First-principles data

r2SCAN, of the electrons alone, at long wavelengths run on Li3SbS3 [R3m] finished: refractive index = 2.221, birefringence = 0.145